Computed values

Au2Ga3Ir2Si3 (Pm, #6) by DFT (LDA) => density 11.22 g/cm³, mean distance to the nearest neighbour 2.481 Å, lattice constant a 5.537 Å, lattice constant b 3.930 Å, lattice constant c 7.380 Å, β of the conventional cell 98.89 °